First-principles data

When interstitial F at the Ga core of the 90° Shockley partial in GaAs in F-43m (Burgers vector 1/6⟨112⟩, line along ⟨110⟩, glide plane (111), core structure: glide set, with the double-period reconstruction, one defect per 16.0 Å of line) is calculated with r2SCAN meta-GGA, the distance from F to its nearest atom (at the core, charge +1) is 1.88 Å, the Löwdin charge of F (at the core, charge +1) is -0.45 e, the distance of its best site from the core's centre (charge +1) is 1.7 Å and the excess Voronoi volume of its best site in the clean core (charge +1) is 0.7 %.
We ran LAK on r2SCAN geometries on a Ga atom (bonded to 5 O; 3.56 Å from the defect) at an O vacancy (charge +2; the missing O was bonded to 3 Ga; nearest metals Ga at 2.1 Å, Ga at 2.5 Å, Ga at 2.8 Å, Ga at 3.1 Å and Ga at 3.2 Å) in amorphous In-Ga mixed oxide with a molar In-to-Ga ratio of 1:5 (remark: such values missed their lab check; a learned potential made the glass) and found that its quadrupole coupling C_Q of ⁷¹Ga is -23.2 MHz.
We ran r2SCAN meta-GGA on the V(O)-N(O) associate in hafnon (HfO4Si) (charge +3, C1 symmetry, local vibrational mode: the 2nd highest of 2, in a phonon gap) and found that its share of the mode's kinetic energy (on the defect's N) is 0.66, its share of the mode's kinetic energy (on a Si 1.81 Å from the defect's N) is 0.14, its share of the mode's kinetic energy (on an O 1.57 Å from the defect's N) is 0.11 and its angle of the motion from the c axis (for the defect's N) is 76 degrees.
We ran r2SCAN meta-GGA on Gd- and F-doped o-ZrO2 (Pca2₁), Gd on 12.5% of cation sites and F on 6.25% of anion sites (no applied stress, one quasirandom Zr28Gd4O60F4 supercell, single-domain homogeneous reversal by way of the T phase (P4_2/nmc)) (remark: not checked against measurements; the tetragonal structure is distorted) and found that its switching barrier is 43.3 meV per formula unit, its energy of the reversed state relative to the start, with the dopants left in place is 20.2 meV per formula unit and its spontaneous polarization (half the charge switched along c) is 45.1 μC/cm².
When the band of the rock of CH3 bonded to C (mixed with the rock of CH3 bonded to N; rock of CH2 bonded to C and N; the highest in wavenumber of 3 such; 2 modes per cell) at the reacting site after the step Hf(NEtMe)4 → Hf(NEtMe)3* + NEtMe* on clean β-Si3N4(0001) surface (1.5 nm² supercell) is calculated with r2SCAN+rVV10 (remark: such values missed their lab check in r2SCAN+rVV10; the product may have lower forms), the harmonic wavenumber (intensity-weighted mean) is 1221 cm-1.
We ran r2SCAN+rVV10//rev-vdW-DF2 on the reaction AlH2(dmap)* → AlH(dmap)* + H* on Ni(111) (dmap: 1-dimethylamino-2-propoxide) (remark: the same calculation in rev-vdW-DF2 missed its lab check; no saddle, as the path falls straight to the products; further bonds break past the saddle; the top lies below the separated reactants or products) and found that its energy of the proposed path's top above the adsorbed reactant is -0.03 eV and its energy of the proposed path's top relative to the gas-phase reactant is -2.77 eV.
When wurtzite AlN with Zn on 25% of the cation sites and Sn on 25% of the cation sites (stress-free, one quasi-random Al24Zn12Sn12N48 cell, uniform polarization reversal through the layered hexagonal structure) is calculated with HSE06 on r2SCAN+rVV10 geometries, the computed band gap (at the transition state) is 1.4 eV.
When one Ar atom in a-MgSiO3 (at one cell's bottleneck, in a ring of 3 Mg, 3 Si and 6 O atoms, centred 2.03 Å from the nearest atom of the undisturbed glass, closest contact Ar to O 2.45 Å) is calculated with r2SCAN+rVV10 (remark: not checked against measurements; a learned potential made the glass; bonds of the glass change; one of the path's saddles is unconfirmed, so the barrier may be too low; a lower path may be missing), the barrier to permeation (highest point of the easiest path through the glass, relative to the free gas) is 3.11 eV, the barrier to diffusion (highest point of the easiest path through the glass, relative to the lowest site) is 2.69 eV and the zero-point correction to the barrier to permeation is 0.03 eV.
When the reaction ScCp2Cl* → ScCpCl* + (Cp)* on Al/Sc-terminated Al3Sc(111) precovered with 15.3 Al per nm² (2.03 nm² surface supercell) is calculated with harmonic transition-state theory on rev-vdW-DF2 (remark: this method missed its lab check on clean surfaces' barriers; the surface itself rearranges; the layer rearranges into a higher form than its reference, and a lower one may exist; only an estimate, as no saddle converged; may be too fast, as any rise to the separated fragments isn't counted; DFT didn't follow the whole path), the log10 of the forward rate constant in s⁻¹ (200 °C) is 1.2, the log10 of the forward rate constant in s⁻¹ (300 °C) is 3.2, the log10 of the forward rate constant in s⁻¹ (400 °C) is 4.7 and the log10 of the reaction probability per collision from the gas (300 °C) is -0.3.
We ran r2SCAN meta-GGA on an O atom (bonded to 1 Ga and 2 Zn; 3.15 Å from the defect) at an O vacancy holding one H (charge +1; as H on metal; the missing O was bonded to 4 Zn; nearest metals Zn at 1.6 Å, Zn at 2.0 Å, Zn at 2.1 Å, Zn at 2.9 Å and Zn at 3.5 Å) in amorphous Ga-Zn mixed oxide with a molar Ga-to-Zn ratio of 1:5 (remark: not checked against measurements; a learned potential made the glass; without the cell's charged background, about 0.2 eV higher per unit of positive charge; with the core hole its sign may differ) and found that its initial-state O 1s binding-energy shift (relative to its element's mean in the defect-free film) is -0.14 eV and its initial-state O 1s binding-energy shift (relative to the same atom without the defect) is 0.14 eV.
We ran r2SCAN+rVV10//rev-vdW-DF2 on RuCl4* dissociating into RuCl3* and Cl* on Ru/Si-terminated RuSi (CsCl type) (110) precovered with 4.1 N(CH3)2 per square nanometre (0.97 nm² surface supercell) (remark: the same calculation in rev-vdW-DF2 missed its lab check on clean surfaces' barriers; the surface itself rearranges; the layer rearranges into a higher form than its reference, and a lower one may exist; an adsorbed state may be short-lived; the saddle has no imaginary mode on a rigid slab; may be bound too weakly, as this method favours another spin) and found that its activation barrier from the adsorbed reactant is 0.54 eV.
When wurtzite Al0.67Sc0.33N with Zn on 2.08% of the cation sites and O on 2.08% of the anion sites (stress-free, one quasi-random Al31Sc16ZnN47O cell, lowest unconstrained path found for polarization reversal in 48 formula units) is calculated with r2SCAN+rVV10, the volume per cation site (at the transition state) is 23.15 Å³, the c/a ratio (at the transition state) is 1.487 and the computed band gap (at the transition state) is 3.0 eV.
When the removal of one surface atom as Pd(g) on Pd(111) + 11.4 Cl/nm² (adsorbed on the bare surface) (surface unit cell of 0.79 nm²) is calculated with r2SCAN+rVV10 (remark: not checked against measurements; a rebuilt layer, which a real surface needn't reach; an upper bound; its electronic state is in doubt; r2SCAN+rVV10's magnetism here may be an artefact), the removal energy (at the easiest site found, with any ligands taken from the surface) is 4.71 eV.
When the reaction HCOOH* → HCO* + OH* on Rh(211) precovered with 1.7 hfac per nm² (1.78 nm² cell, hfac: hexafluoroacetylacetonate) is calculated with r2SCAN+rVV10//rev-vdW-DF2 (remark: not checked against measurements; the layer has a lower arrangement that the search missed; the search may have missed a lower arrangement of the layer; the slab's lower magnetic state isn't used), the reaction energy (each species adsorbed separately) is -0.50 eV.
When a surface Ag atom (bonded to 9 Ag, and to Al of the adsorbate; level with the adsorbate-free surface's top heavy atom; one of 3 alike) beside the adsorbed product of the step AlMe3 → AlMe2* + Me* on bare Ag(111) slab (surface concentration Γ = 0.87 nm⁻²) is calculated with r2SCAN on r2SCAN+rVV10 geometries (remark: the product may have lower forms), the Bader charge of Ag (ground state) is -0.11 e, the Bader charge of Ag (with the core hole, counting its charge) is 0.31 e and the range of the initial-state Ag 3d5/2 shifts over the like atoms (highest less lowest) is 0.09 eV.
We ran r2SCAN with a full core hole on an O atom (neighbours Ga at 1.98 Å (which has 5 O), In at 2.14 Å (5 O), In at 2.18 Å (6 O), In at 2.27 Å (6 O)) in amorphous In-Ga oxide (In:Ga = 2:1) (defect-free, quenched sample 8, 1 eV broadening, energy scale calibrated to ZnO's measured peak) (remark: such values missed their lab check; a learned potential made the glass) and found that its onset of the O K-edge absorption (where the cross-section reaches 0.25 Mb) is 531.83 eV, its centroid of the O K-edge absorption (over 528 to 548 eV) is 538.60 eV, its peak energy of the O K-edge absorption (1st of 3 peaks) is 533.4 eV, its peak energy of the O K-edge absorption (2nd of 3 peaks) is 537.5 eV and its peak energy of the O K-edge absorption (3rd of 3 peaks) is 540.3 eV.
When the reaction MoF6* → MoF5* + F* on Si-terminated tetragonal MoSi2(112) precovered with 3.2 N(CH3)2 per nm² (1.24 nm² cell) is calculated with RPBE//rev-vdW-DF2 (remark: any barrier to entering the layer is left out; the saddle is mainly another motion than the bond's breaking), the energy of the transition state relative to the gas-phase reactant is -0.66 eV.
When the reaction Sn* + GeCl4(g) → [1 Ge in Sn's place]* + SnCl4(g) at a top Sn atom (originally bonded to 5 O) on bare rutile SnO2(110) (1.29 nm² cell) is calculated with r2SCAN+rVV10 (remark: not checked against measurements; sensitive to the slab's thickness), the reaction energy of the conversion is 0.32 eV.
We ran DFT (PBEsol) on the band of the N-C stretch of CH2 bonded to C and N (mixed with the C-C stretch of CH3 bonded to C; rock of CH3 bonded to C; 2 modes per cell) at the reacting site after the step O-H* + Hf(NEtMe)4 → O-Hf(NEtMe)3* + HNEtMe on Ge(100)-(2×1) surface made up of H–Ge–Ge–OH dimers with all OH groups on one side of the row (1.3 nm² supercell) (remark: the product may have lower forms) and found that its harmonic wavenumber (intensity-weighted mean) is 871 cm-1.
When a Zn atom (bonded to 4 O; 2.47 Å from the defect) at interstitial H (charge -1; as H on metal; nearest metals Zn at 1.6 Å, Zn at 1.7 Å, Zn at 2.3 Å, Zn at 2.5 Å and Ga at 2.9 Å) in amorphous Ga-Zn mixed oxide with a molar Ga-to-Zn ratio of 1:2 is calculated with r2SCAN meta-GGA (remark: such values missed their lab check; a learned potential made the glass; usually not the lowest form at this charge), the quadrupole coupling C_Q of ⁶⁷Zn is -14.7 MHz and the field-gradient asymmetry η is 0.22.
We ran LAK ΔSCF on r2SCAN geometries on an In atom (with a share of the trapped electrons; neighbours O at 2.06, 2.18 and 2.23 Å; nearest metal Zn at 2.64 Å; 1.6 Å from the defect) at an O vacancy with one H 4.2 Å away (charge -1; as H on metal; the missing O was bonded to 2 In and 2 Zn; the metals nearest to the vacant site are In at 1.6 Å, Zn at 2.0 Å, Zn at 2.5 Å, In at 3.1 Å and Zn at 3.3 Å) in amorphous In-Zn mixed oxide with a molar In-to-Zn ratio of 1:2 (remark: not checked against measurements; a learned potential made the glass; it may ionize in a larger cell; metals trap two of the electrons, and in HSE06 such forms are almost never as stable as charge +1; without the cell's charged background, about 0.2 eV higher per unit of positive charge) and found that its core-level In 3d binding-energy shift (relative to its element's mean in the defect-free film) is -0.48 eV.
We ran r2SCAN meta-GGA on Cl segregant at the Σ3 (112)[1-10] STGB in bcc W (areal solute density 1/0.74 nm⁻²) (remark: only its sign was checked against measurements) and found that its Rice-Wang change in the work of separation per solute atom (negative if embrittling) (solute at its most stable site on either fracture surface) is -7.10 eV and its change in the work of separation per area (solute at its most stable site on either fracture surface) is -1.54 J/m².
When the reaction Al(CH3CH(CH2)CH3)2(EtCp)* → Al(CH3CH(CH2)CH3)2* + (EtCp)* on Al-terminated Ni2Al3(10-11) is calculated with rev-vdW-DF2 (remark: this method missed its lab check), the energy of the transition state relative to the gas-phase reactant is -2.01 eV.
When ZrCl4 on TiN(111) capped by 1 ML F in the N lattice sites of the next layer (molecularly adsorbed at 1.08 per nm²) is calculated with r2SCAN+rVV10 (remark: an idealized termination; at best metastable, as a reacted form is lower in r2SCAN+rVV10), the net Bader charge on the adsorbate is 0.03 e and the work function change on adsorption is 0.13 eV.